Calculated properties

When smithsonite (CO3Zn) is calculated with DFT-HSE06, the computed smallest valence-to-conduction band separation at the same k-point is 6.82 eV, the density is 4.40 g/cm3 and the energy relative to the most stable decomposition products is 21 meV/atom. In experiments on it, the density is 4.43 g/cm³ (smithsonite, X-ray density).